Computed values

A kink in the A step (close-packed, with a square microfacet) on the (111) surface of Rh (Fm-3m) (unreconstructed, from the vicinal (659) surface with kinks 9.3 Å apart and terraces 8.8 Å wide, for the Rh atom with 6 neighbours within 3.20 Å) was studied in DFT (PBEsol), where its outward displacement from the bulk site (normal to the vicinal surface) equals -0.15 Å, its mean change in its bond lengths from the bulk equals -2.9 % and its centre of its occupied d states (relative to the Fermi level) equals -2.23 eV.
The step running along the [010] direction on the (100) facet of cubic cobalt (Fm-3m, #225) (unreconstructed monolayer-high step modeled by a (501) vicinal slab with 8.7 Å terraces, at the Co site having 6 neighbors within a radius of 2.94 Å) was studied in DFT (PBEsol), where its outward displacement from the bulk site (normal to the vicinal surface) equals -0.12 Å, its mean change in its bond lengths from the bulk equals -3.0 %, its centre of its occupied d states (relative to the Fermi level) equals -2.08 eV and its atomic magnetic moment equals 1.90 μB.